the surface reaction MoO2Cl2_ads → MoOCl2_ads + O_ads on Mo(110) with 10.7 × 10¹⁴ cm⁻² of preadsorbed Si (slab area 1.12 × 10⁻¹⁴ cm² per cell) was studied in r2SCAN+rVV10//rev-vdW-DF2 (remark: the same calculation in rev-vdW-DF2 missed its lab check on clean surfaces' barriers; the barrier may be too high, as the path starts above the reactants' lowest state; the saddle has no imaginary mode on a rigid slab; the surface itself rearranges), where its TS energy vs. gas-phase reactant equals -1.82 eV and its transition-state destabilization relative to the clean surface, both energies referenced to the gas (positive = less stable) equals 3.39 eV.
the reaction Ru(EtCp)(dmpd)* → Ru(cyclo[C(CHCH3)CHCHCHCH])(dmpd)* + H* on Ru(10-11) (dmpd: 2,4-dimethylpentadienyl) was studied in RPBE//rev-vdW-DF2, where its TS energy vs. gas-phase reactant equals 1.05 eV.